Pt3SSe3Te2 (Cm), (010) surface, 7.8 Å film by DFT-PBEsol -> specific surface energy 1.0 J/m2
BaCaAg2Zn2 (P-3m1), (11-20) surface, 7.0 Å film by r2SCAN+SOC -> specific surface energy 0.8 J/m2
LaCO (010) (C2/m), 7.9 Å film by optB88-vdW -> specific surface energy 1.1 J/m2
Ni4CuSe8 (nickel copper selenide) (F-43m), (001) surface, 14.8 Å film by DFT-PBEsol -> specific surface energy 0.4 J/m2
LaIrAl intermetallic (P-62m), (10-10) surface, 12.2 Å film by DFT-PBEsol -> specific surface energy 1.3 J/m2
CaZrP (calcium zirconium phosphide) (P4/nmm), (001) surface, 7.7 Å film by DFT-r2SCAN -> specific surface energy 0.5 J/m2
Pt4NiAg intermetallic (P4/mmm), (110) surface, 3.9 Å film by DFT-r2SCAN (remark: doubtful: it includes the strain energy of another functional's geometry) -> specific surface energy 2.0 J/m2
TaO2 (tantalum oxide) (P21/c), (001) surface, 7.6 Å film by SG4 (remark: doubtful: it includes the strain energy of another functional's geometry) -> specific surface energy 1.2 J/m2
HfPd4Zn5 intermetallic (P4/mmm), (110) surface, 8.7 Å film by PET-MAD-S 1.6 (machine-learned potential) -> specific surface energy 1.4 J/m2
KAuSe (potassium gold selenide) (Cmcm), (100) surface, 9.7 Å film by TPSS (remark: doubtful: it includes the strain energy of another functional's geometry) -> specific surface energy 0.1 J/m2
Y2PTe (11-20) (R-3m), 6.1 Å film by DFT (LDA) (remark: doubtful: it includes the strain energy of another functional's geometry) -> specific surface energy 1.4 J/m2
PtAu5Ag4 (P4/mmm), (110) surface, 8.1 Å film by DFT-HSE06 (remark: doubtful: it includes the strain energy of another functional's geometry) -> specific surface energy 1.0 J/m2
MnAu5Cu6 (Immm), (001) surface, 11.8 Å film by DFT-r2SCAN -> specific surface energy 1.3 J/m2
ZrPbO4 (I41/a), (110) surface, 3.7 Å film by DFT-PBEsol -> specific surface energy 0.9 J/m2
SrIn2P2 (strontium indium phosphide) (R-3m), (11-20) surface, 6.1 Å film by SOGGA (remark: doubtful: it includes the strain energy of another functional's geometry) -> specific surface energy 0.9 J/m2
ScNbRuRh intermetallic (F-43m), (110) surface, 6.7 Å film by r2SCAN+D3(BJ)-ATM -> specific surface energy 2.1 J/m2
HfTi2C2 (R-3m), (11-20) surface, 9.4 Å film by SevenNet-l3i5 (machine-learned potential) -> specific surface energy 2.6 J/m2
Rb2HOCl (010) (P21/m), 6.6 Å film by SevenNet-l3i5 (machine-learned potential) -> specific surface energy 0.2 J/m2
W2B3 (Imm2), (010) surface, 12.3 Å film by DFT-r2SCAN -> specific surface energy 3.6 J/m2
ordered Cs0.4Li0.6I (010) (C2/m), 4.7 Å film by DFT-PBEsol -> specific surface energy 0.1 J/m2
ordered Mg0.5Hg0.5Se (010) (Cm), 10.7 Å film by DFT-r2SCAN -> specific surface energy 0.4 J/m2
Sc2InS (scandium indium sulfide) (R-3m), (11-20) surface, 5.3 Å film by r2SCAN+D3(BJ) -> specific surface energy 1.4 J/m2
Ta5W4Cu intermetallic (P4/mmm), (110) surface, 4.5 Å film by DFT (LDA) (remark: doubtful: it includes the strain energy of another functional's geometry) -> specific surface energy 3.2 J/m2
Co2AgCu (R3m), (11-20) surface, 3.9 Å film by DFT-PBEsol -> specific surface energy 1.9 J/m2
V4AuC2S (11-20) (P-6m2), 4.5 Å film by SevenNet-0 (machine-learned potential) -> specific surface energy 2.0 J/m2
hexagonal ZnTiO3 (10-11), 12.5 Å film by SevenNet-l3i5 (machine-learned potential) -> specific surface energy 0.9 J/m2
ZrAgAl intermetallic (Cmcm), (110) surface, 9.1 Å film by EAM (force field) -> specific surface energy 1.4 J/m2
Zr3IrGa5 (P-62m), (10-10) surface, 23.0 Å film by HISS (remark: doubtful: it includes the strain energy of another functional's geometry) -> specific surface energy 1.6 J/m2
SrLa4Se5 (I4/mmm), (100) surface, 8.5 Å film by DFT-r2SCAN -> specific surface energy 0.9 J/m2
Zr4N5 (zirconium nitride) (I4/m), (100) surface, 14.4 Å film by DFT-r2SCAN -> specific surface energy 1.5 J/m2
SrAg2Te2 (strontium silver telluride) (P-3m1), (10-11) surface, 14.2 Å film by PET-OMat-S (machine-learned potential) -> specific surface energy 0.1 J/m2
Ag3Te2 (P-421m), (001) surface, 20.5 Å film by r2SCAN+SOC (remark: doubtful: it includes the strain energy of another functional's geometry) -> specific surface energy 0.3 J/m2